At the GFN1-xTB (tight binding) level, ordered W<sub>0.25</sub>Mo<sub>0.75</sub>S<sub>1.5</sub>Se<sub>0.5</sub> (Pm, no. 6) (remark: doubtful: it relaxed to a cell whose proportions differ from the given one's by over 8%) shows an electron band mass of 0.90 m₀.
At the GGA-PBE level, ordered Mg<sub>0.5</sub>Zn<sub>0.5</sub>Se (Cm, no. 8) shows an electron band mass of 0.15 m₀.
At the GGA-PBEsol level, Ca<sub>2</sub>SbBr (P-6m2, no. 187) shows an electron band mass of 0.26 m₀.
At the vdW-DF level, Cs<sub>4</sub>RhCuC<sub>4</sub> (P-3m1, no. 164) ((11-20) plane strained biaxially by +3%) (remark: doubtful) shows an electron band mass of 0.59 m₀.
At the r²SCAN level, Ga<sub>4</sub>Al<sub>2</sub>P<sub>3</sub>As<sub>3</sub> (P3m1, no. 156) (uniaxial strain ε = -1% along [11-20]) (remark: doubtful) shows an electron band mass of 0.29 m₀.
At the GGA-PBEsol level, 4H-SiC ((0001) plane strained biaxially by -2.4%) shows an electron band mass of 0.34 m₀. When unstrained SiC (4H, P63mc) is measured, the electron mass is 0.36 m_e (conductivity).
At the LDA level, K<sub>2</sub>NiAs<sub>2</sub> (Cmcm, no. 63) ((100) plane strained biaxially by +2.4%) (remark: doubtful: the gap is so narrow that the bands may be inverted) shows an electron band mass of 0.22 m₀.
At the r²SCAN level, LiAgGeS3 (P21) shows an electron band mass of 0.38 m₀.
According to GLLB-SC, SnF<sub>2</sub>Br<sub>2</sub> (Cmmm, no. 65) ((010) plane strained biaxially by -1.2%) has an electron band mass of 0.46 m₀.
According to GGA-PBE, ordered PbHf<sub>0.5</sub>Ti<sub>0.5</sub>O<sub>3</sub> (P4mm, no. 99) (remark: doubtful) has an electron band mass of 0.87 m₀.
At the GGA-PBE level, CsKAgSbCl<sub>6</sub> (F-43m, no. 216) shows an electron band mass of 0.35 m₀.
At the GGA-PBE level, K2Hg3Ge2Te8 (C2) shows an electron band mass of 0.50 m₀.
According to PBEsol+D3(BJ), K<sub>2</sub>SnAs<sub>2</sub> (Ibam, no. 72) has an electron band mass of 0.16 m₀.
At the LDA level, Ga5AlAs6 (P3m1) shows an electron band mass of 0.04 m₀.
According to revPBE, orthorhombic SnS (Pnma, no. 62) (uniaxial strain ε = +1% along [001]) has an electron band mass of 0.20 m₀. Experimentally, unstrained SnS (orthorhombic, Pnma) has an electron mass of 0.45 m_e (density-of-states).
At the GLLB-SC level, GeSi<sub>2</sub>O<sub>6</sub> (C2, no. 5) (uniaxial strain ε = +1.2% along [001]) shows an electron band mass of 0.58 m₀.
According to GFN1-xTB (tight binding), Ge3Si5 (Cm) (+1% uniaxial strain along [100]) (remark: doubtful: the gap is so narrow that the bands may be inverted) has an electron band mass of 0.26 m₀.
At the r2SCAN+D3(BJ) level, ordered AlP<sub>0.75</sub>As<sub>0.25</sub> (R3m, no. 160) (applied [1-100]–[0001] shear of +4.5%) shows an electron band mass of 0.33 m₀.
According to GGA-PBEsol, LiLu<sub>4</sub>ScS<sub>8</sub> (F-43m, no. 216) (fixed LiLu<sub>4</sub>AlS<sub>8</sub> cell) has an electron band mass of 0.48 m₀.
At the LDA (VWN) level, KBiTi<sub>2</sub>O<sub>6</sub> (Fm-3m, no. 225) shows an electron band mass of 0.28 m₀.
According to GGA-PBEsol, InGaAlP<sub>3</sub> (P3m1, no. 156) ((11-20) plane strained biaxially by +1.5%) has an electron band mass of 0.11 m₀.
At the r²SCAN level, BaTi<sub>2</sub>SnO<sub>6</sub> (P4/mmm, no. 123) (remark: doubtful) shows an electron band mass of 0.67 m₀.
According to GGA-PBEsol, beta-LiAlH<sub>4</sub> (uniaxial strain ε = +1% along [001]) has an electron band mass of 0.49 m₀.
At the PBE+D3(BJ) level, ordered MoS<sub>1.5</sub>Se<sub>0.5</sub> (C2/m, no. 12) ((100) plane strained biaxially by +0.8%) (remark: doubtful) shows an electron band mass of 0.61 m₀.